First-principles data

HSE06 on r2SCAN geometries run on amorphous In-Ga oxide (In:Ga = 1:1), O atom (bonded to 3 Ga; 2.88 Å from the defect) at interstitial H (charge -1; as H on metal; nearest metals In at 1.8 Å, Ga at 2.1 Å, In at 2.3 Å, Ga at 3.3 Å and In at 3.4 Å) (remark: such values missed their lab check; a learned potential made the glass; usually not the lowest form at this charge) finished: quadrupole coupling C_Q of ¹⁷O = 5.37 MHz
transition-state theory on rev-vdW-DF2//r2SCAN+rVV10 run on bare Mo(110), bis(ethylcyclopentadienyl)ruthenium adsorbed on a full inhibitor layer of acetic acid (bound by AcOH → C2H3O* + O* + ½ H2; 3.9 per nm²), 1.54 nm² cell (remark: not checked against measurements; with estimated vibrations) finished: Arrhenius activation energy of molecular desorption (250 °C) = 0.76 eV, log10 of the rate constant of molecular desorption in s⁻¹ (150 °C) = 9.1, log10 of the rate constant of molecular desorption in s⁻¹ (250 °C) = 10.9, log10 of the rate constant of molecular desorption in s⁻¹ (350 °C) = 12.0
ωB97M-V/SMD//B3LYP-D4 with no outer waters run on [Ga(HCO3)(OH)(H2O)4]⁺ cation in water, octahedral, singlet, ligand bound by 1 O, protonated at O; ligand, in any protonation state: carbonate finished: Wiberg bond order from Ga to the ligand's O = 0.44, Wiberg bond order from Ga to hydroxide = 0.66, lowest Wiberg bond order from Ga to water = 0.34, highest Wiberg bond order from Ga to water = 0.38
PBE0-D3(BJ)/SMD//B3LYP-D4 run on the aqueous oxidation of the Ge-Si bond of Ge(GeH3)(SiH3)(OH)-SiH3 (a cluster model of SiGe) by H2O2, 3 further explicit waters, etchant at 1 mol/L, multistep oxidation (remark: this method missed its lab check; no saddle was found, so a constrained structure stands in for it) finished: Gibbs energy of the second transition state relative to the separated reactants (Ge-Si breaks, 25 °C) = 61.7 kJ/mol